Task: estimate the ωB97X-D3(BJ) result for gaseous MnCp(NH2)⁺ (quintet, cation of: amido(cyclopentadienyl)manganese).
Answer: Hirshfeld charge on Mn 0.57 e, Hirshfeld partial charge on the cyclopentadienyl (Cp) ligand 0.35 e, Hirshfeld fragment charge of the amide (NH2) ligand 0.08 e, Hirshfeld spin density on Mn 4.15, Hirshfeld spin population on the Cp ligand 0.07 and Hirshfeld spin density on the amido ligand -0.22

Task: estimate the RPBE//rev-vdW-DF2 result for W(CH3)4 adsorbate on the silicon-terminated (112) face of tetragonal-phase WSi2 (remark: the same calculation in rev-vdW-DF2 missed its lab check; some starts fell apart, so it may be short-lived).
Answer: formation energy referenced to solid W and gas-phase CH4 and H2 4.86 eV

Q: What does HSE06 give for the polar o-phase of ZrO2 (Pca2_1) with Sn substituting 6.25% of the cations and 3.12% of the O sites left vacant without charge compensation (fully relaxed, single Zr30Sn2O62 SQS) (remark: not checked against measurements)?
A: The B_VRH is 182 GPa and the arithmetic mean of the Voigt and Reuss shear moduli is 96 GPa.

Task: estimate the a collision-limit estimate on r2SCAN-D4//PBE0-D3(BJ) result for the gas-phase reaction V(NtBu)(NEtMe)3 → V(NtBu)(NEtMe)2 + NEtMe (remark: not checked against measurements).
Answer: log10 of an upper bound on the high-pressure rate constant in s⁻¹ at 200 °C -10.5, log10 of an upper bound on the high-pressure rate constant in s⁻¹ at 300 °C -5.0 and log10 of an upper bound on the high-pressure rate constant in s⁻¹ at 400 °C -1.2

Task: estimate the optB88-vdW//rev-vdW-DF2 result for an adlayer of SiH3 on Si-terminated HfSi(210) (axes b < c < a) (1.07 nm² cell) (remark: not checked against measurements).
Answer: mean formation energy per adsorbate at 0.9 per nm², against SiH4(g) and H2(g) -0.90 eV, mean formation energy per adsorbate at 1.9 per nm², against SiH4(g) and H2(g) -0.89 eV, mean formation energy per adsorbate at 2.8 per nm², against SiH4(g) and H2(g) -0.90 eV, mean formation energy per adsorbate at 3.7 per nm², against SiH4(g) and H2(g) -0.92 eV, mean formation energy per adsorbate at 4.7 per nm², against SiH4(g) and H2(g) -0.81 eV and mean formation energy per adsorbate at 5.6 per nm², against SiH4(g) and H2(g) -0.75 eV

Q: What does PBEsol give for hexagonal Nb7Ru6B8 [P6/m] (r²SCAN geometry)?
A: The ⟨v_F⟩ is 2.65 ×10⁵ m/s.

Q: What does r²SCAN give for N at the coincidence interface of Ru(0001) with N-terminated WC-type TaN(0001) (most energetically favourable site, 1 impurity atom per 1.01 nm², cell matching 16:13, misorientation 13.9°, strain on TaN 2.2%/2.2%) (remark: an idealized interface, with no sites tried inside the TaN)?
A: The smallest N-Ru spacing around the N solute is 1.93 angstrom, the Bader charge of the nitrogen solute is -0.88 e and the atomic volume of the N solute (Voronoi) is 12.4 Å³.

Task: estimate the scalar-relativistic PBE0 result for a free pair of neutral phosphorus and lutetium atoms (ΔE = E_pair − ΣE_atom, lowest electronic state identified) (remark: not checked against measurements).
Answer: interaction energy ΔE_int at 1.2 Å 48.24 eV, interaction energy ΔE_int at 1.3 Å 30.81 eV, interaction energy ΔE_int at 1.4 Å 19.79 eV, interaction energy ΔE_int at 1.5 Å 12.50 eV, interaction energy ΔE_int at 1.6 Å 7.370 eV and interaction energy ΔE_int at 1.8 Å 1.064 eV

Task: estimate the r2SCAN+rVV10 result for the reaction Pb* + 2 F* + Hhfac(g) → Pb vacancy + PbF(hfac)(g) + HF(g) at a top Pb atom (originally bonded to 7 F) on β-PbF2 (111) facet (1.35 nm² slab cell) (remark: this method missed its lab check on which materials etch; the vacancy's form may be peculiar to r2SCAN+rVV10).
Answer: ΔE_rxn per atom removed (overall reaction) 2.32 eV

Q: What does rev-vdW-DF2 give for the sublimation 2 ZnCl2(s) → Zn2Cl4(g) (layered structure, space group P42/nmc, 2 formula units per primitive cell) (remark: this method missed its lab check on differences between like compounds; this functional's sublimation energies depend on the pseudopotentials)?
A: The static sublimation energy without vibrational contributions is 193.0 kJ mol⁻¹ and the ΔH_subl at T = 298 K is 188.0 kJ mol⁻¹.

Q: What does DD-r2SCAN give for interstitial boron in monoclinic HfO2 [P21/c] (spin state with total moment 1 μB for defect charge -2 and 0 μB for defect charge -3, metastable form of the defect at charge -2) (remark: one charge is never the lowest (negative U))?
A: The (−3/−2) CTL above the VBM is 5.03 eV and the (−3/−2) CTL below the CBM is 1.55 eV.

Q: What does transition-state theory on PBE0-D3(BJ) on r2SCAN+rVV10 geometries give for one He atom in amorphous SiO2 with one OH group to six Si (modelled as Si36O75H6) (remark: not checked against measurements; the glass is a bond-switching model; uncertain by an order of magnitude or more; a real film may be far more permeable)?
A: The lg P at 25 °C (permeability P in mol/(m·s·Pa), dilute permeant, median over 5 cells) is -17.3, the lg P at 200 °C (permeability P in mol/(m·s·Pa), dilute permeant, median over 5 cells) is -15.8 and the lg P at 400 °C (permeability P in mol/(m·s·Pa), dilute permeant, median over 5 cells) is -15.0.

Task: estimate the rev-vdW-DF2 on r2SCAN+rVV10 geometries result for one Hf atom on a perfect, vacancy-free 1H-MoSe2 ML sheet (freestanding) (remark: the same calculation in r2SCAN+rVV10 missed its lab check; a lower state that displaces an atom of the sheet isn't counted).
Answer: depth of the deepest binding site below the free-atom energy (positive if bound) 3.31 eV

Q: What does optB88-vdW on rev-vdW-DF2 geometries give for an ordered monolayer of C6H6O (R-OH → RO* + H*, R = phenyl, H* on a surface anion) on bare α-Al2O3(0001) (remark: not checked against measurements; a small difference, which magnifies errors)?
A: The reaction energy ΔE_r per molecule inserted into the monolayer (from 2.56 to 3.41 molecules/nm², negative if downhill) is -2.3 eV and the reaction energy ΔE_r per molecule inserted into the monolayer (from 3.41 to 5.11 molecules/nm², negative if downhill) is -1.7 eV.

Q: What does transition-state theory on rev-vdW-DF2//r2SCAN+rVV10 give for the reaction NH2* → NH* + H* (ligand's decomposition on a metal; following NH3 → NH2* + H) on uncovered Mo(110) surface (in-plane supercell area 1.12 nm²)?
A: The log10[k(100 °C)/s⁻¹] is 8.2, the log10[k(200 °C)/s⁻¹] is 9.2, the log10[k(300 °C)/s⁻¹] is 9.8 and the log10[k(400 °C)/s⁻¹] is 10.3.

Task: estimate the RPBE//rev-vdW-DF2 result for Al(CH3CH(CH2)CH3)2(Cp)* → Al(CH3CH(CH2)CH3)2* + (Cp)* on the Al/Ni-terminated NiAl(110) surface (remark: no saddle, as the path falls straight to the products; the top lies below the separated reactants or products).
Answer: peak energy of the proposed reaction pathway with respect to the gaseous reactant 0.78 eV

Q: What does r2SCAN on r2SCAN+rVV10 geometries give for reacted CO2 (turned into C2H3O2 (with CH3 from the slab, on Si)) on (111) face of silicon in which each topmost atom carries one CH3 (areal coverage of 0.87 per square nanometer) (remark: other products may be lower)?
A: The adsorbate-induced VL shift vs. the surface before adsorption is -0.02 eV.

Task: estimate the r2SCAN on HSE06 geometries result for interstitial C in beta-Si3N4 [P63/m] (charge -1, spin 1/2, about Cs symmetry, nucleus: Si with 4 N at 1.73 to 1.74 Å, 4.8 Å from the atom with the most spin, mean of 2 alike) (remark: the isotropic part lacks core polarization).
Answer: isotropic part of the ²⁹Si hyperfine tensor -3.17 MHz and anisotropic ²⁹Si hyperfine constant b (A∥ = a + 2b) -0.28 MHz

Q: What does optB88-vdW//rev-vdW-DF2 give for an adsorbate layer of (CH3)3CN on Al3Ta(110) with Al termination (slab cell with a surface area of 1.86 nm²) (remark: not checked against measurements; lies above a mixture of thinner and denser layers in rev-vdW-DF2)?
A: The average formation energy per adsorbate at a coverage of 3.8 nm⁻², relative to gas-phase CH4, NH3 and H2 is 1.94 eV.

Q: What does transition-state theory on rev-vdW-DF2//r2SCAN+rVV10 give for the reaction O-H* + HfCp(NMe2)3 → O-Hf(C5H5)(NMe2)2* + HNMe2 (HfCp(NMe2)3 = (cyclopentadienyl)tris(dimethylamido)hafnium) on hydroxylated m-ZrO2(-111) with 4.5 bridging OH/nm² (10 Pa gas pressure, 1.33 nm² cell) (remark: not checked against measurements; a lower, reacted state exists)?
A: The Arrhenius activation energy for desorption of the gaseous product at 250 °C is 1.10 eV and the log10[k_des(product) (s⁻¹)] at 250 °C is 7.2.

Task: estimate the PBEsol result for the tetragonal (P42/nmc) phase of ZrO2 doped with Sc on 6.25% of cation sites, with 1.56% of the O sites vacant for charge compensation (fully relaxed, single Zr30Sc2O63 SQS) (remark: the same calculation in r2SCAN+rVV10 missed its lab check).
Answer: mean strain-clamped static permittivity, electronic plus ionic 47.5, minimum principal value of the static relative permittivity tensor at fixed strain 21.0, intermediate principal clamped static permittivity ε^S 59.4 and highest principal static relative permittivity at constant strain 62.1

Q: What does RPBE//rev-vdW-DF2 give for the reaction C2H4* → 2 CH2* on Si-terminated MnP-type RhSi(011) (axes b < a < c)?
A: The transition-state energy relative to the adsorbed reactant is 1.93 eV and the E_a,app (from the gas-phase reactant) is 1.40 eV.

Task: estimate the vdW-DF2 result for SiMe3(OMe) adsorbed on bare Ru(0001) (coverage 0.99 per nm², intact) (remark: the same calculation in r2SCAN+rVV10 missed its lab check).
Answer: adsorption energy (negative if bound) -0.54 eV

Q: What does r2SCAN-D4//ωB97X-D3(BJ) give for the splitting of a free TiH3(SH) molecule into neutral TiH2(SH) and H fragments (remark: not checked against measurements)?
A: The energy required to break the bond at T = 0 K is 2.43 eV.

Task: estimate the transition-state theory on HSE06-D3(BJ)//r2SCAN+rVV10 result for tetrakis(dimethylamido)hafnium adsorbed on amorphous TiO2 with 4.1 OH per nm² (1.46 nm² cell) (remark: not checked against measurements; one patch of a glass that a learned potential made).
Answer: Arrhenius desorption activation energy of the intact molecule at 250 °C 2.30 eV, lg(k_des/s⁻¹), molecular desorption, T = 150 °C -2.9, lg(k_des/s⁻¹), molecular desorption, T = 250 °C 2.4, lg(k_des/s⁻¹), molecular desorption, T = 350 °C 5.9 and lg(k_des/s⁻¹), molecular desorption, T = 450 °C 8.5

Task: estimate the LDA result for w-Al0.75Sc0.25N:Lu with Lu at 8.33% of cation sites (zero external stress, single Al32Sc12Lu4N48 SQS cell, concerted ferroelectric switching via layered hexagonal geometry) (remark: not checked against measurements).
Answer: ΔE_sw (switching barrier) 71.9 meV per formula unit, energy difference between the reversed and initial states at fixed dopant positions 11.7 meV per formula unit and P_s along c (ΔP/2) 108.6 μC/cm2

Q: What does harmonic transition-state theory on rev-vdW-DF2 give for the reaction Ir(Cp)* → Ir(cyclo[CCHCHCHCH])* + H* on Ir(111) (remark: this method missed its lab check on barriers)?
A: The decadic logarithm of the forward rate coefficient in s⁻¹ at 200 °C is -1.8, the decadic logarithm of the forward rate coefficient in s⁻¹ at 300 °C is 0.7, the decadic logarithm of the forward rate coefficient in s⁻¹ at 400 °C is 2.4 and the lg(k_rev/s⁻¹) at 300 °C, site-normalised, unit coverages is 6.3.

Task: estimate the r²SCAN result for an O atom (bonded to 1 In, 2 Ga and 1 Zn; to 1 In and 2 Ga without the defect; 3.32 Å from the defect) at an O vacancy (charge 0; the missing O was bonded to 1 In, 1 Ga and 2 Zn; nearest metals In at 1.5 Å, Zn at 2.2 Å, Zn at 2.3 Å, Ga at 2.7 Å and Zn at 3.5 Å) in amorphous multicomponent oxide with In, Ga and Zn cations in a mole ratio of 1:1:2 (remark: not checked against measurements; a learned potential made the glass; with the core hole its sign may differ).
Answer: initial-state O 1s binding energy relative to the average for oxygen in the defect-free film 0.87 eV and initial-state oxygen 1s core-electron binding energy minus that of the same atom without the defect 0.10 eV

Task: estimate the PBEsol result for randomly placed Ru atoms on Al sites in RuAl [Pm-3m] (6.1 per 100 lattice sites, or 12% of the Al sites).
Answer: RMS atomic displacement from lattice sites 0.06 angstrom and largest principal strain against the perfect crystal at equal volume (in any cell, uncertain by up to 2 points) 0.5 %

Q: What does ωB97M-V/SMD//B3LYP-D4 with no outer waters give for the aqueous species Cu(C6H5O2)(OH)⁻ (linear, singlet, ligand bound by 1 phenolic O, protonated at phenolic O; ligand, in any protonation state: catecholate)?
A: The HOMO eigenvalue is -7.542 eV, the LUMO energy (may be a diffuse state) is 0.863 eV, the solvation free energy (continuum model) is -228.9 kJ mol⁻¹ and the μ (center-of-mass origin) is 5.69 D.

Task: estimate the r2SCAN-D4//PBE0-D3(BJ) result for the gas-phase reaction B(OiPr)3 → B(OH)(OiPr)2 + propene (remark: not checked against measurements).
Answer: reaction enthalpy at 298 K 67.3 kJ mol⁻¹

Q: What does RPBE on rescaled rev-vdW-DF2 geometries give for the Ti_Si defect 5.0 Å beneath the Ni/Si-terminated (010) surface of NiSi (cell edges b₀ < a₀ < c₀) (remark: the same calculation in rev-vdW-DF2 missed its lab check on pure metals)?
A: The ΔE_sub (Ti from Ti(s), Si to Si(s)) is 0.73 eV.